Calculated properties

crystal  symmetry  case  method  remark  result
gas-phase reaction ZrCl3(NMe2) → ZrCl2(NMe2) + Cl  -  -  a collision-limit estimate on PBE0-D3(BJ)  not checked against measurements  log10 of an upper bound on the high-pressure rate constant in s⁻¹ at 200 °C -36.6; log10 of an upper bound on the high-pressure rate constant in s⁻¹ at 300 °C -27.3; log10 of an upper bound on the high-pressure rate constant in s⁻¹ at 400 °C -20.8
NiAl  Pm-3m  carbon atoms inserted at random interstitial positions, concentration of 2.8 per 100 lattice sites, initially placed at the site identified by a DFT search  PBEsol  the interstitials may not be on their most stable site; many interstitials left their starting site  d_min(C–C) 2.71 Å; shortest C–Al distance 1.87 Å; shortest C–Ni distance 1.82 Å; d_min(Al–Al) 2.54 Å; shortest Al–Ni distance 2.29 Å; d_min(Ni–Ni) 2.52 Å
fourth transition state in the aqueous cleavage of the Ga-O bond of Ga(OH)2(H2O)-OGa(OH)2(H2O) (a cluster model of Ga2O3) by HO2⁻ (keeping its O-O bond)  -  3 further explicit waters, etchant at 1 mol/L, a path on which the metal first binds the new group; at this point: Ga-O breaks  B3LYP-D4/C-PCM  -  Ga(central)–O(leaving) bond length 2.701 Å; imaginary-mode frequency νi (magnitude) 81 cm^-1
BN  F-43m  Si on N's site  r2SCAN  -  minimum Si–B interatomic distance in charge state 0 1.78 Å; off-centre displacement of the Si atom at charge 0 0.04 Å; minimum Si–B interatomic distance in charge state -1 1.78 Å; off-centre displacement of the Si atom at charge -1 0.00 Å
intermediate in the aqueous oxidation of the Si-Si bond of SiHF-Si on an edge of a ten-atom cage cut from silicon and capped with H, as on a (100) face (a cluster model of silicon) by peracetic acid  -  3 further explicit waters, etchant at 1 mol/L, multistep oxidation; at this point: adduct  B3LYP-D4/C-PCM  -  silicon–silicon separation along the bond to the leaving group 2.366 Å; Si–O bond distance (new bond) 1.993 Å; angle of the new bond relative to the bond to the leaving group 82 degrees
amorphous Al2O3 with 7.2 OH per nm²  -  Si3H8 adsorbed, 1.11 nm² cell  transition-state theory on r²SCAN+rVV10  not checked against measurements; includes a surface proton's move; one patch of a glass that a learned potential made; the slab has a lower form  activation energy of non-dissociative desorption at 250 °C (Arrhenius) 0.70 eV; log10 of the attempt frequency for molecular desorption in s⁻¹ at 250 °C 17.3; log10 of the molecular desorption rate constant in s⁻¹ at 150 °C 8.9; log10 of the molecular desorption rate constant in s⁻¹ at 250 °C 10.5; log10 of the molecular desorption rate constant in s⁻¹ at 350 °C 11.6; log10 of the molecular desorption rate constant in s⁻¹ at 450 °C 12.3
wurtzite Al0.67Sc0.33N in which Zn replaces 12.5% of the cations and 4.17% of the N sites are left vacant for charge compensation  -  zero stress, single Al26Sc16Zn6N46 SQS, homogeneous polarization switching via the nonpolar h-BN-like phase  r2SCAN  not checked against measurements  polarisation switching barrier 55.9 meV per formula unit; ΔE between final and initial polarization states, E_final − E_initial, with dopants kept on their original sites 23.6 meV per formula unit
a-InGaZnO4 obtained at a quenching rate of 3 K ps⁻¹  -  O atom (bonded to 1 In, 1 Ga and 1 Zn; 3.18 Å from the defect) at an O vacancy holding two H (charge +2; as one H on metal and a hydroxyl; the missing O was bonded to 3 In and 1 Zn; nearest metals In at 2.1 Å, In at 2.1 Å, In at 2.6 Å, Zn at 2.7 Å and Ga at 3.2 Å)  LAK on r²SCAN geometries  such values missed their lab check; a learned potential made the glass  oxygen-17 quadrupolar coupling C_Q 4.01 MHz
single titanium atom adsorbed on a suspended SnO monolayer  -  -  HSE06  the defect holds the carrier little better than the perfect sheet does; the electrons may not be bound; the same atoms are lower as another defect; an unsure charge correction; such values missed their lab check  (0/-2) transition level above the valence band 4.23 eV; (0/-2) transition level below the conduction band -0.24 eV; (0/-2) transition level referenced to vacuum -1.87 eV
the reaction Ru(CH2CHCHCH2)(CO)3(g) + 11 H2O(g) → Ru(s) + 7 CO2(g) + 14 H2(g)  -  -  ωB97M(2) with measured sublimation enthalpies  the same calculation in ωB97M-V missed its lab check  enthalpy change of the reaction at 298 K 3.39 eV
gaseous PCl4⁻  -  singlet, anion of: phosphorus tetrachloride  ωB97X-D3(BJ)  -  charge on the P atom from Hirshfeld population analysis (HPA) 0.17 e; lowest Hirshfeld partial charge on any Cl atom -0.43 e; most positive Hirshfeld charge on a single Cl atom -0.16 e
polar orthorhombic (Pca21) HfO2 with Ti on 6.25% of the cation sites  -  stress-free, one quasi-random Hf30Ti2O64 cell, lowest unconstrained path found for polarization reversal in 32 formula units  r²SCAN+rVV10  -  V‡ per cation site 32.55 Å^3; computed E_gap (at the transition state) 3.32 eV
α-AlF3(01-12) at the pentacoordinated surface site  -  reaction Al(acac)* + F* + Hacac(g) → Al(acac)2* + HF(g) at a top Al atom (originally bonded to 5 F), simulation cell with a 1.92 nm² cross-section parallel to the surface  RPBE//r²SCAN+rVV10  not checked against measurements; a state may be metastable  reaction energy of the ligand's uptake 1.92 eV
gaseous Mo(O)Me⁻  -  triplet, anion of: methyloxomolybdenum  ωB97X-D3(BJ)  a ground state's spin is unsure  zero-point vibrational energy (ZPVE) 0.980 eV; lowest harmonic frequency 115 cm^-1; maximum harmonic vibrational wavenumber 3103 cm^-1
amorphous In-Ga-Zn oxide (In:Ga:Zn = 3:2:1)  -  In atom (bonded to 5 O; 2.56 Å from the defect) at an O vacancy holding one H (charge +1; as H on metal; the missing O was bonded to 2 In and 2 Ga; nearest metals In at 2.0 Å, Ga at 2.3 Å, In at 2.3 Å, Ga at 2.4 Å and In at 2.9 Å)  HSE06 on r²SCAN geometries  such values missed their lab check, which had only other elements; a learned potential made the glass  C_Q(¹¹⁵In) 74 MHz
decomposition HCO* → CH* + O* over Al-terminated γ-TiAl(110)  -  -  RPBE//rev-vdW-DF2  -  forward barrier Ea,fwd, referenced to the adsorbed reactant 0.26 eV